First-principles data

crystal, symmetry, observed, theory, result
AlP, "P4_2/mnm, tetragonal", AlP (F-43m): microindentation hardness = 5.5 GPa, PBEsol, elastic stiffness c33 160.8 GPa; elastic stiffness c44 34.25 GPa; polycrystalline Poisson's ratio ν (Hill average) 0.341; empirical Vickers hardness estimate 4.252 GPa; longitudinal wave velocity of the polycrystalline aggregate 7.214 km/s; transverse wave speed c_T in a polycrystalline solid 3.542 km/s
Hf3ZrSn2C2, P3m1, -, PBEsol, elastic stiffness c33 265.4 GPa; elastic stiffness c44 107.9 GPa; polycrystalline Poisson's ratio ν (Hill average) 0.232; longitudinal wave velocity of the polycrystalline aggregate 5.043 km/s; transverse wave speed c_T in a polycrystalline solid 2.981 km/s; Debye temperature Θ_D from the average sound velocity 381.5 K
VZr3Ta2N6, "P-6m2, hexagonal", -, PBEsol, elastic stiffness c33 571.8 GPa; elastic stiffness c44 102.8 GPa; polycrystalline Poisson's ratio ν (Hill average) 0.290; longitudinal wave velocity of the polycrystalline aggregate 7.055 km/s; transverse wave speed c_T in a polycrystalline solid 3.839 km/s; Debye temperature Θ_D from the average sound velocity 577.6 K
SnInNi2, "P6_3/mmc, hexagonal", -, PBEsol, elastic stiffness c33 165.2 GPa; elastic stiffness c44 52.97 GPa; polycrystalline Poisson's ratio ν (Hill average) 0.316; longitudinal wave velocity of the polycrystalline aggregate 4.667 km/s; transverse wave speed c_T in a polycrystalline solid 2.419 km/s; Debye temperature Θ_D from the average sound velocity 321.8 K
PdTiP, "P-62m, hexagonal", -, PBEsol, elastic stiffness c33 267.4 GPa; elastic stiffness c44 101.4 GPa; polycrystalline Poisson's ratio ν (Hill average) 0.303; longitudinal wave velocity of the polycrystalline aggregate 6.425 km/s; transverse wave speed c_T in a polycrystalline solid 3.416 km/s; Debye temperature Θ_D from the average sound velocity 471.2 K
TiYC, "P4/nmm, tetragonal", -, HSE06, elastic stiffness c33 204.2 GPa; elastic stiffness c44 81.12 GPa; polycrystalline Poisson's ratio ν (Hill average) 0.223; longitudinal wave velocity of the polycrystalline aggregate 6.844 km/s; transverse wave speed c_T in a polycrystalline solid 4.086 km/s; Debye temperature Θ_D from the average sound velocity 517.9 K
K4SSe, "R-3m, rhombohedral", -, PBEsol, elastic stiffness c33 30.85 GPa; elastic stiffness c44 10.17 GPa; polycrystalline Poisson's ratio ν (Hill average) 0.292; longitudinal wave velocity of the polycrystalline aggregate 3.847 km/s; transverse wave speed c_T in a polycrystalline solid 2.086 km/s; Debye temperature Θ_D from the average sound velocity 213.0 K
YNiHgSi2, I-4m2, -, HSE06, elastic stiffness c33 214.5 GPa; elastic stiffness c44 68.93 GPa; polycrystalline Poisson's ratio ν (Hill average) 0.290; longitudinal wave velocity of the polycrystalline aggregate 4.989 km/s; transverse wave speed c_T in a polycrystalline solid 2.711 km/s; Debye temperature Θ_D from the average sound velocity 348.6 K